Compound & Symmetry & Case & Theory & Result \\
\hline
potassium vanadium oxide (KV$_4$O$_{10}$) & Cmcm & (010) facet, top layer 2 O, then KO$_2$ & r2SCAN & work function 6.10 eV \\
La$_3$SbO$_3$ & C2/m & substitutional Cl on the O site (Cl$_\text{O}$), 4i position, fractional coordinates 0.06, 0, 0.2 & r2SCAN with HSE06 band edges & unpaired electrons (charge +1) 0.00; unpaired electrons (charge 0) 1; unpaired electrons (charge -1) 0.00 \\